{"formula": "CsCl-type CoFe", "xc": "BEEF-vdW", "largest local moment [μB]": 2.89, "magnetization [T]": 2.28, "unsigned degree of spin polarisation at EF [%]": 54, "FM stabilisation energy against the most favourable competing order [meV per magnetic atom]": 237, "measured": "ordered moment 2.9 μB (for Fe, ordered alloy, neutron diffraction and magnetometer), saturation magnetisation 2.433 T (wairauite)"}